Simulation summary

CoAuS2 (R-3m), (10-10)-oriented surface, film thickness 3.8 Å by GGA-PBEsol → highest spin magnetic moment among all atomic sites 0.462 μB
SbFeO2F2 (C2/c) by r2SCAN+rVV10 → highest spin magnetic moment among all atomic sites 4.075 μB
Ir2Sr2Ba2O9 (P-3m1) by HSE → highest spin magnetic moment among all atomic sites 1.170 μB
SnMnTl2Br6 (R-3) by DD-r2SCANH → highest spin magnetic moment among all atomic sites 4.545 μB
β-NiB4O7 by LDA → highest spin magnetic moment among all atomic sites 1.600 μB
PtCuCaO4 (Imma) by TPSS → highest spin magnetic moment among all atomic sites 0.578 μB
Ag2ZnCoTeO6 (C2) by PBEsol+SOC → highest spin magnetic moment among all atomic sites 2.546 μB, magnitude of the largest atomic orbital magnetic moment 0.231 μB
NiPdFe2 (I4/mmm), (100)-oriented surface, film thickness 5.4 Å by HSE → highest spin magnetic moment among all atomic sites 3.425 μB